DFT-r2SCAN gives substitutional oxygen on the nitrogen site (next to 4 Hf and 2 Ti) in Ti2HfN3 (space group I4/mmm) (1 out of 15) a substitution energy E_sub of -1.43 eV.